Simulation summary

Cu (Fm-3m, cubic), Al_Cu at the (111) CTB
functional: PBEsol on r2SCAN geometries
remark: not checked against measurements
E_seg at the site nearest the fault plane, negative for binding: -0.043 eV

O vacancy in amorphous In–Ga–O with a cation ratio In:Ga of 3:1, independent structural model 1 with 180 atoms
functional: HSE06 (relaxed in HSE06) + transition-state theory with r2SCAN prefactors
remark: a learned potential made the glass; not checked against measurements
E_a from an Arrhenius fit of the defect diffusivity over 100–400 °C, charge state +2: 1.32 eV
log10 of the diffusion pre-exponential factor D_0 in cm²/s, charge state +2, 100 to 400 °C: -2.0

bare, unpassivated NiSi(010) (space group No. 62, Pnma setting, b shortest), Si atom (bonded to H and 3 C) of intact adsorbed SiHMe3, adsorbate coverage of 0.89 per nm²
functional: PBEsol ΔSCF on r2SCAN+rVV10 geometries
remark: its lab check passed, but had no case like this; the thin slab distorts; the surface is metastable, as it has a lower form
Si 2p3/2 core-electron binding energy (CEBE) from E_F on a scale anchored to one measured line: 100.41 eV
Si 2p3/2 binding energy shift relative to the substrate peak: 0.64 eV

gas-phase dissociative electron attachment e⁻ + WO2(NMe2) → WO(NMe2)⁻ + O
functional: CCSD(T)//ωB97X-D3(BJ)
remark: not checked against measurements; a ground state's spin is unsure
0 K thermochemical threshold energy: 6.36 eV

reaction GeF2(g) + e⁻ → GeF⁻(g) + F(g)
functional: CCSD(T)//ωB97X-D3(BJ)
remark: not checked against measurements
0 K thermochemical threshold energy: 4.70 eV

a 6-atom Au cluster on bare WC(0001), ending in W, lowest form found, unreacted with the surface
functional: r2SCAN+rVV10
remark: this method missed its lab check; a larger cell may hold a lower, longer shape
E_b = [n E_adatom/slab − E_cluster/slab − (n − 1) E_slab]/n: 0.04 eV
energy required to detach a single atom from the cluster onto the bare surface as an isolated adatom: 0.12 eV
E_f/atom, referenced to the bulk metal: -0.38 eV
binding energy per atom relative to free atoms (positive = bound): 4.20 eV
E_frag (4 + 2 atoms, fragments adsorbed): 0.26 eV
E_frag (3 + 3 atoms, fragments adsorbed): 0.36 eV

gas-phase dissociative ionization e⁻ + Mo(Me-amd) → Mo + Me-amd⁺ (rearranged) + 2 e⁻, Me-amd: N,N'-dimethylacetamidinato
functional: PBE0-D3(BJ)//ωB97X-D3(BJ)
remark: not checked against measurements
0 K thermochemical threshold energy: 10.75 eV

stepped Mo(321) with one top-plane Mo atom replaced by P
functional: rev-vdW-DF2
remark: this method missed its lab check on pure metals
substitution energy E_sub with PH3 gas minus 3/2 H2 as the P reservoir and solid Mo as the Mo reservoir: -2.83 eV
E_seg (vs. equivalent site 4.0 Å deep, negative when this site is preferred): -2.66 eV

InGaZnO4 in the amorphous phase, O atom (bonded to 2 In and 1 Zn; 3.79 Å from the defect) at interstitial H (charge -1; as a hydroxyl; nearest metals Ga at 2.4 Å, Ga at 2.5 Å, Ga at 2.7 Å, In at 2.8 Å and Ga at 2.9 Å)
functional: HSE06 on r2SCAN geometries
remark: such values missed their lab check; a learned potential made the glass; it may ionize in a larger cell; metals trap two of the electrons, and in HSE06 such forms are almost never as stable as charge +1
¹⁷O quadrupolar coupling constant C_Q: 5.05 MHz

gas-phase reaction SbMe2(NEtMe) → SbMe2 + NEtMe
functional: ωB97M(2)//PBE0-D3(BJ)
remark: not checked against measurements
bond dissociation enthalpy (BDE) at 298 K: 228.3 kJ mol⁻¹

the reactant complex of the gas-phase reaction Ru(C2H5)Cp(CO) + SiF(OH)(OSiH3)2 → RuH(OSiF(OSiH3)2)(C2H5)Cp(CO), singlet; second reactant: a molecular model of a silanol beside a fluoride; surface modeled: silica
functional: ωB97M-V//ωB97X-D3(BJ)
remark: not checked against measurements
ΔH(298 K) relative to separated reactants: -42.5 kJ mol⁻¹

C on S's site in free-standing monolayer WSSe (Janus 2H)
functional: dielectric-dependent range-separated hybrid r2SCAN
remark: a charge is only barely stable
q at E_F = E_VBM + E_g/2: 0.00 e
highest accessible stable charge state q: 1 e
most negative thermodynamically stable charge: -1 e